clean W(110), reaction Hf(NO3)4 → HfN4O12* (with its ring open) at a full inhibitor layer of bis(dimethylamino)dimethylsilane (bound by SiMe2(NMe2)2 → SiC4H12N* + C2H6N*; 1.3 per nm²), simulation cell cross-section 1.48 nm²; rev-vdW-DF2//r2SCAN+rVV10 (remark: not checked against measurements); TS energy relative to separated reactants -2.51 eV
carbon-doped oxide (SiCOH) with one CH3 for every three Si (amorphous Si₃₀C₁₀O₅₅H₃₀ model), reaction Si-O + HCl → Si-Cl + H-O of one molecule with one Si-O bond, scission of a representative 1.62 Å bond, with 4 O around the attacked silicon and 2 Si subtending 137° at the leaving oxygen; r2SCAN on r2SCAN+rVV10 geometries (remark: barely checked against measurements; the glass is a bond-switching model; probably about 0.2 eV too low, to judge by coupled cluster on molecules; the highest of 2 saddles; a higher saddle may lie on the way); ΔE‡ (relative to the separated gas molecule and glass) 1.54 eV; energy barrier relative to the most stable pre-reaction complex at the bond 1.48 eV
OH-terminated a-WO₃ (4.1 OH/nm²) as a model for tungsten native oxide, reaction Hf(NMe2)4 → HfC8H24N4(H2)* (in which the surface's O-H bond parts, with what it took from the surface in brackets; Hf(NMe2)4 = tetrakis(dimethylamido)hafnium) at a full inhibitor layer of trimethoxy(propyl)silane (bound by Si(nPr)(OMe)3 + H* → SiC5H13O2* + CH4O; 2.0 per nm²), less one molecule per cell,, simulation cell cross-section 1.46 nm²; HSE06-D3(BJ)//r2SCAN+rVV10 (remark: not checked against measurements; from a constrained structure, not a true saddle; one patch of a glass that a learned potential made); TS energy relative to separated reactants 2.74 eV; barrier height measured from the adsorbed state 3.87 eV
clean Mo(110), reaction Mo(NtBu)2(NMe2)2 → Mo(NtBu)2(NMe2)* + NMe2* (Mo(NtBu)2(NMe2)2 = bis(tert-butylimido)bis(dimethylamido)molybdenum) at a full inhibitor layer of butanethiol (bound by BuSH → C4H9S* + ½ H2; 5.9 per nm²), simulation cell cross-section 1.54 nm²; r2SCAN+rVV10 (remark: not checked against measurements; a surface atom is drawn up, over an unknown barrier; its electronic state is in doubt; the top may be a constrained point on the way into the layer); TS energy relative to separated reactants 7.28 eV; ΔE_TS, inhibited minus uninhibited surface, each at its best site 11.94 eV
clean Co(0001), reaction Ru(tmm)(CO)3 → Ru(tmm)(CO)2* + CO* (Ru(tmm)(CO)3 = tricarbonyl(trimethylenemethane)ruthenium) at a full inhibitor layer of aniline (bound by aniline → C6H6N* + ½ H2; 2.0 per nm²), less one molecule per cell,, simulation cell cross-section 1.47 nm²; optB88-vdW//r2SCAN+rVV10 (remark: not checked against measurements; from a constrained structure, not a true saddle); TS energy relative to separated reactants -3.29 eV; ΔE_TS, inhibited minus uninhibited surface, each at its best site -1.07 eV
bare Cu(111), reaction Ru(tmm)(CO)3 → Ru(tmm)(CO)2* + CO* (Ru(tmm)(CO)3 = tricarbonyl(trimethylenemethane)ruthenium) at a full inhibitor layer of hexafluoroacetylacetone (enol) (bound by Hhfac → C5HO2F6* + ½ H2; 2.7 per nm²), less one molecule per cell,, 1.48 nm² cell; rev-vdW-DF2//r2SCAN+rVV10 (remark: not checked against measurements; the inhibitors move aside, over an unknown barrier); TS energy relative to separated reactants -0.11 eV; barrier height measured from the adsorbed state 0.44 eV; ΔE_TS, inhibited minus uninhibited surface, each at its best site -0.04 eV; ΔE_rxn (separated reactants → adsorbed products) -0.80 eV
pristine (100) surface of TiN, reaction [CH3O]* + Ru(PhEt)(Et-chd) → [CH3O]Ru(PhEt)* + Et-chd (Ru(PhEt)(Et-chd) = (1-ethyl-1,4-cyclohexadiene)(ethylbenzene)ruthenium) at a full inhibitor layer of trimethoxy(propyl)silane (bound by Si(nPr)(OMe)3 → SiC5H13O2* + CH3O*; 1.7 per nm²), simulation cell cross-section 1.78 nm²; rev-vdW-DF2//r2SCAN+rVV10 (remark: not checked against measurements; a spectator ligand has slipped on or left its metal; from a constrained structure, not a true saddle); TS energy relative to separated reactants 1.97 eV
amorphous SiO₂ surface bearing 1.4 free OH groups per square nanometer, etch step (*O)3Si(OH) + HF(g) → (*O)2SiF(OH) + *OH (HF breaking the Si-O back bond), scission of the 1.64 Å bond at the Si with starting Si-O bonds of 1.62, 1.64, 1.64 and 1.66 Å, in-plane cell area 1.45 nm²; rev-vdW-DF2//r2SCAN+rVV10 (remark: r2SCAN+rVV10 missed its lab check on barriers; one patch of a glass that a learned potential made; one site of one small amorphous model; the surface is metastable, as it has a lower form); barrier height relative to the separated reactants 0.49 eV; E_a,rev 0.53 eV